First-principles data

compound; case; theory; length of the shortest bond between central Cr and ligand Cl [Å]; longest center-to-ligand Cr–Cl distance [Å]; smallest chlorine–chromium–chlorine angle [degrees]; maximum bond angle θ(Cl-Cr-Cl) [degrees]
gaseous CrCl3⁺; triplet, cation of: chromium trichloride; ωB97X-D3(BJ); 2.021; 2.035; 114; 123